Calculated properties

Task: estimate the r2SCAN result for an O atom (bonded to 2 In and 1 Ga; 3.69 Å from the defect) at an O vacancy holding one H (charge +1; as H on metal; the missing O was bonded to 1 Ga and 3 Zn; nearest metals Ga at 1.8 Å, Zn at 1.9 Å, Zn at 2.9 Å, Zn at 3.1 Å and Ga at 3.3 Å) in amorphous InGaZnO4 (cooled at 3 K/ps) (remark: not checked against measurements; a learned potential made the glass; includes a lasting rearrangement of the glass; without the cell's charged background, about 0.2 eV higher per unit of positive charge; with the core hole its sign may differ).
Answer: initial-state O 1s binding-energy shift (relative to its element's mean in the defect-free film) 0.18 eV and initial-state O 1s binding-energy shift (relative to the same atom without the defect) -0.06 eV